compound	case	theory	remark	result
gas-phase reaction Sn(NEt2)4 → Sn(NHEt)(NEt2)3 + C2H4	-	PBE0-D3(BJ)	not checked against measurements	enthalpy of activation at 298 K (one step) 252.0 kJ mol⁻¹; single-step entropy of activation, ΔS‡, at 298 K and 1 bar 1 J/(mol K)
bare NiSi(010), in the setting Pnma, whose b is the shortest axis	surface Ni atom (bonded to 5 Si, and to I of the adsorbate; level with the adsorbate-free surface's top heavy atom) beside reacted SiH2I2 (split into SiH2 (on Ni and Si), I (on Ni) and I (on Si)), coverage 0.89 per nm²	RPBE ΔSCF on r2SCAN+rVV10 geometries	its lab check passed, but had no case like this; the thin slab distorts; the surface is metastable, as it has a lower form; other products may be lower	binding energy offset of the nickel 2p3/2 photoemission peak from the substrate's own peak -1.02 eV